Calculated properties

Task: estimate the rev-vdW-DF2 result for the surface reaction cyclo[CCH2CH2CHCHCH2CH2CH](ads) → cyclo[CCH2CH2CHCHCH2CHCH](ads) + H(ads) on Rh(100).
Answer: C-H distance in the transition state (breaking bond) 1.37 Å, magnitude of the transition state's imaginary frequency (rigid slab) 492 cm-1, net Bader charge on the adsorbate in the transition state -0.31 e and zero-point correction to the forward barrier -0.11 eV

Task: estimate the rev-vdW-DF2 result for the reaction MoCp(CO)2(NO)* → Mo(cyclo[CCHCHCHCH])(CO)2(NO)* + H* on Mo(321) precovered with 10.8 H per nm² (slab area 1.67 × 10⁻¹⁴ cm² per cell).
Answer: C-H distance in the transition state (breaking bond) 1.58 Å, magnitude of the transition state's imaginary frequency (rigid slab) 1025 cm-1, net Bader charge on the adsorbate in the transition state -3.69 e and zero-point correction to the forward barrier -0.18 eV

Q: What does rev-vdW-DF2 give for Ir(cod)* → Ir(cyclo[CCH2CH2CHCHCH2CH2CH])* + H* on Ir(100) (cod: 1,5-cyclooctadiene)?
A: The C-H distance in the transition state (breaking bond) is 1.43 Å, the magnitude of the transition state's imaginary frequency (rigid slab) is 798 cm-1, the net Bader charge on the adsorbate in the transition state is 0.20 e and the zero-point correction to the forward barrier is -0.19 eV.

Q: What does rev-vdW-DF2 give for the reaction Co(EtCp)2* → Co(cyclo[C(CHCH3)CHCHCHCH])(EtCp)* + H* on Si-terminated CoSi2(111) precovered with 5.4 Cl per nm² (slab area 1.49 × 10⁻¹⁴ cm² per cell)?
A: The C-H distance in the transition state (breaking bond) is 1.92 Å, the magnitude of the transition state's imaginary frequency (rigid slab) is 160 cm-1, the net Bader charge on the adsorbate in the transition state is 0.30 e and the zero-point correction to the forward barrier is -0.23 eV.

Q: What does rev-vdW-DF2 give for N(CH3)2(a) → CH3NCH2(a) + H(a) on Si-terminated Mo3Si(110) predosed to a coverage of 14.8 N atoms/nm² (slab area 1.35 × 10⁻¹⁴ cm² per cell) (remark: the layer has a lower arrangement that the search missed; the surface itself rearranges; counts from the reactant's rearranged layer; may include a further rebuilding of the surface)?
A: The C-H distance in the transition state (breaking bond) is 2.03 Å, the magnitude of the transition state's imaginary frequency (rigid slab) is 168 cm-1, the net Bader charge on the adsorbate in the transition state is -0.44 e and the zero-point correction to the forward barrier is -0.14 eV.

Task: estimate the rev-vdW-DF2 result for the reaction Co(tmeda)(C2H5)Cl* → Co(tmeda)(C2H4)Cl* + H* on Co(0001) (tmeda: tetramethylethylenediamine) (remark: the barrier may be far too high, as the path may not begin at the reactant's lowest pose; further bonds break past the saddle).
Answer: C-H distance in the transition state (breaking bond) 1.59 Å, magnitude of the transition state's imaginary frequency (rigid slab) 928 cm-1, net Bader charge on the adsorbate in the transition state -0.17 e and zero-point correction to the forward barrier -0.09 eV

Q: What does rev-vdW-DF2 give for the reaction cyclo[C(CH3)CH2CH2CHCH]* → MeCpH* + H* on Si-terminated ZrSi2(021) (axes c < a < b) (MeCpH: 1-methylcyclopentadiene)?
A: The C-H distance in the transition state (breaking bond) is 1.70 Å, the magnitude of the transition state's imaginary frequency (rigid slab) is 774 cm-1, the net Bader charge on the adsorbate in the transition state is -1.04 e and the zero-point correction to the forward barrier is -0.22 eV.

Q: What does rev-vdW-DF2 give for the reaction cyclo[C(CH3)CHCCHCH]* → cyclo[C(CH2)CHCCHCH]* + H* on Al-terminated D023-ZrAl3(110)?
A: The C-H distance in the transition state (breaking bond) is 2.04 Å, the magnitude of the transition state's imaginary frequency (rigid slab) is 263 cm-1, the net Bader charge on the adsorbate in the transition state is -1.79 e and the zero-point correction to the forward barrier is -0.16 eV.

Q: What does rev-vdW-DF2 give for the reaction CH3C(CH2)CH3* → CH3C(CH2)CH2* + H* on Hf/N-terminated HfN(100)?
A: The C-H distance in the transition state (breaking bond) is 1.54 Å, the magnitude of the transition state's imaginary frequency (rigid slab) is 812 cm-1, the net Bader charge on the adsorbate in the transition state is -0.98 e and the zero-point correction to the forward barrier is -0.10 eV.

Task: estimate the rev-vdW-DF2 result for the elementary step HCHO* ⟶ HCO* + H* on a Ru(0001) surface precovered with hexafluoroacetylacetonate at 1.3 nm⁻² (1.59 nm² cell, hfac: hexafluoroacetylacetonate).
Answer: C-H distance in the transition state (breaking bond) 1.52 Å, magnitude of the transition state's imaginary frequency (rigid slab) 673 cm-1, net Bader charge on the adsorbate in the transition state -0.53 e and zero-point correction to the forward barrier -0.15 eV

Q: What does rev-vdW-DF2 give for the reaction cyclo[CH2CH2CH2CHCH]* → cyclo[CH2CH2CHCHCH]* + H* on Mo/N-terminated β-Mo2N(001)?
A: The C-H distance in the transition state (breaking bond) is 1.58 Å, the magnitude of the transition state's imaginary frequency (rigid slab) is 905 cm-1, the net Bader charge on the adsorbate in the transition state is -0.87 e and the zero-point correction to the forward barrier is -0.16 eV.

Q: What does rev-vdW-DF2 give for the surface reaction CH3CHCH2N(CH3)CH3_ads → CH3CHCHN(CH3)CH3_ads + H_ads on NiSi(010) terminated by both Ni and Si atoms (axis convention b < a < c) (remark: a much lower path may exist)?
A: The C-H distance in the transition state (breaking bond) is 1.66 Å, the magnitude of the transition state's imaginary frequency (rigid slab) is 198 cm-1, the net Bader charge on the adsorbate in the transition state is -0.62 e and the zero-point correction to the forward barrier is -0.17 eV.

Q: What does rev-vdW-DF2 give for *CH3CH2NCH2 → *CH2CH2NCH2 + *H on Ni2Al3(10-11) (Al-terminated)?
A: The C-H distance in the transition state (breaking bond) is 1.49 Å, the magnitude of the transition state's imaginary frequency (rigid slab) is 1304 cm-1, the net Bader charge on the adsorbate in the transition state is -2.35 e and the zero-point correction to the forward barrier is -0.20 eV.

Task: estimate the rev-vdW-DF2 result for the reaction CH3* → CH2* + H* on Si-terminated Mo5Si3(110) (remark: the barrier may be too low, as DFT didn't follow the whole path).
Answer: C-H distance in the transition state (breaking bond) 1.88 Å, magnitude of the transition state's imaginary frequency (rigid slab) 757 cm-1, net Bader charge on the adsorbate in the transition state -0.71 e and zero-point correction to the forward barrier -0.13 eV

Q: What does rev-vdW-DF2 give for the reaction (Cp)* → cyclo[CCHCHCHCH]* + H* on Si/Ti-terminated C54-TiSi2(131) (axes a < b < c)?
A: The C-H distance in the transition state (breaking bond) is 1.67 Å, the magnitude of the transition state's imaginary frequency (rigid slab) is 940 cm-1, the net Bader charge on the adsorbate in the transition state is -1.06 e and the zero-point correction to the forward barrier is -0.18 eV.

Task: estimate the rev-vdW-DF2 result for the reaction Sc(N(CH3)2)3* → Sc(CH3NCH2)(N(CH3)2)2* + H* on Al/Sc-terminated Al3Sc(111) precovered with 5.4 C2H5 per nm² (2.03 nm² cell) (remark: the barrier may be too high, as the path starts above the reactants' lowest state).
Answer: C-H distance in the transition state (breaking bond) 1.77 Å, magnitude of the transition state's imaginary frequency (rigid slab) 610 cm-1, net Bader charge on the adsorbate in the transition state -0.15 e and zero-point correction to the forward barrier -0.16 eV

Task: estimate the rev-vdW-DF2 result for CH4(ads) → CH3(ads) + H(ads) on Si-terminated NbSi2(10-12) at a CH3 precoverage of 7.8 nm⁻² (slab area 1.53 × 10⁻¹⁴ cm² per cell) (remark: the surface itself rearranges; may include a further rebuilding of the surface).
Answer: C-H distance in the transition state (breaking bond) 1.70 Å, magnitude of the transition state's imaginary frequency (rigid slab) 338 cm-1, net Bader charge on the adsorbate in the transition state -0.72 e and zero-point correction to the forward barrier -0.10 eV

Task: estimate the rev-vdW-DF2 result for the dissociation of adsorbed CH3CHCH2 into adsorbed CH3CHCH and H on the Si/Ti-terminated Ti5Si3(0001) surface (remark: the program warned about an electronic state).
Answer: C-H distance in the transition state (breaking bond) 1.42 Å, magnitude of the transition state's imaginary frequency (rigid slab) 847 cm-1, net Bader charge on the adsorbate in the transition state -1.28 e and zero-point correction to the forward barrier -0.15 eV

Q: What does rev-vdW-DF2 give for CH4(ads) → CH3(ads) + H(ads) on Si-terminated NiSi2(111) at a CH3 precoverage of 5.2 nm⁻² (slab area 1.15 × 10⁻¹⁴ cm² per cell)?
A: The C-H distance in the transition state (breaking bond) is 1.44 Å, the magnitude of the transition state's imaginary frequency (rigid slab) is 1319 cm-1, the net Bader charge on the adsorbate in the transition state is -0.32 e and the zero-point correction to the forward barrier is -0.11 eV.

Q: What does rev-vdW-DF2 give for *CH3CH(CH3)NC(CH3)NC(CH3)CH3 → *CH3CH(CH2)NC(CH3)NC(CH3)CH3 + *H on NiAl(100) (Al-terminated)?
A: The C-H distance in the transition state (breaking bond) is 1.47 Å, the magnitude of the transition state's imaginary frequency (rigid slab) is 1363 cm-1, the net Bader charge on the adsorbate in the transition state is -2.40 e and the zero-point correction to the forward barrier is -0.19 eV.

Q: What does rev-vdW-DF2 give for the reaction CH3OH* → CH2OH* + H* on Al/Cu-terminated θ-CuAl2(101)?
A: The C-H distance in the transition state (breaking bond) is 1.63 Å, the magnitude of the transition state's imaginary frequency (rigid slab) is 1096 cm-1, the net Bader charge on the adsorbate in the transition state is -0.57 e and the zero-point correction to the forward barrier is -0.17 eV.

Task: estimate the rev-vdW-DF2 result for the reaction CoCp(CO)2* → Co(cyclo[CCHCHCHCH])(CO)2* + H* on Co/Si-terminated CoSi(100) precovered with 15.4 H per nm² (slab area 1.56 × 10⁻¹⁴ cm² per cell) (remark: the barrier may be too high, as the path starts above the reactants' lowest state).
Answer: C-H distance in the transition state (breaking bond) 1.45 Å, magnitude of the transition state's imaginary frequency (rigid slab) 457 cm-1, net Bader charge on the adsorbate in the transition state -0.41 e and zero-point correction to the forward barrier -0.16 eV